Calculated properties

Calculations on Al2SSe2 (Cm) with DFT-r2SCAN yield an average of the 4 shortest interatomic distances from the Al site of 2.353 Å.
Calculations on AlSi₃C₃N (Pm, monoclinic) with DFT-r2SCAN yield an average of the 4 shortest interatomic distances from the Al site of 1.959 Å.
Calculations on AlBr2 (C2/m) with HSE06+D3 yield an average of the 4 shortest interatomic distances from the Al site of 2.428 Å.